Computed values

Compound, Symmetry, System, Functional, Remark, Result
H4NF, P63mc, -, r²SCAN+D4, doubtful, hole mass (harmonic mean over directions) 7.050 m_e
AuAgSn₈, C222, using the AuCuSn₈ cell parameters, PBEsol, -, theoretical band gap 0.0 eV
sodium azide (NaN₃), C2/m, -, PBEsol, -, hole mass (harmonic mean over directions) 2.292 m_e
Li2Ga, P63/mmc, -, r2SCAN, -, density of states within about 0.2 eV of the Fermi level 0.316 states/eV per atom